| crystal | case | method | remark | result |
|---|---|---|---|---|
| α-cristobalite SiO2(101) with 4.9 F per nm² | ligand transfer F* + AlCl(CH3)2 → Cl* + AlF(CH3)2, which hands Cl to a top Si atom (originally bonded to 3 O and 1 F), 1.63 nm² cell | ωB97M-V//r2SCAN+rVV10 | r2SCAN+rVV10 missed its lab check on barriers; a higher saddle may lie on the way; the saddle covers only part of the step | barrier height measured from the adsorbed state 0.76 eV; saddle-point energy relative to the separated reactants 0.17 eV; Ea,overall (largest rise from any state to a later one, incl. desorption) 0.89 eV |
| Si(110), with one H on each top Si atom | etch step (*Si)(*SiH)2SiH + CF2(g) → (*Si)(*SiH)SiH-CF2-*SiH (CF2 inserting into the Si-Si chain bond), 1.25 nm² cell | r2SCAN+rVV10 | this method missed its lab check on barriers | barrier height ΔE‡ above the adsorbed pre-reaction complex 0.33 eV; saddle-point energy relative to the separated-reactant asymptote 0.18 eV; reverse barrier 1.75 eV; overall energy barrier (largest rise from any state to a later one) 0.33 eV |